Simulation summary

According to DFT-r2SCAN, Y$_2$InGa$_9$N$_{12}$ (space group No. 1) has an enthalpy of mixing ΔH$_{mix}$ from the Pm end members InGa$_3$N$_4$ and YGa$_3$N$_4$ of -0.881 meV per atom.
At the DFT-r2SCAN level, YIn2Ga9N12 (space group P1) shows an enthalpy of mixing ΔH$_{mix}$ from the Pm end members InGa$_3$N$_4$ and YGa$_3$N$_4$ of 0.710 meV per atom.